Computed values

adsorbed COOH on Ru(10-15) (cyclopentadienyl precoverage 1.8 nm⁻²), 1.69 nm² of surface per periodic cell | rev-vdW-DF2 (remark: this method missed its lab check on clean surfaces) | formation energy E_f with respect to gaseous H2O, CH4 and H2 0.60 eV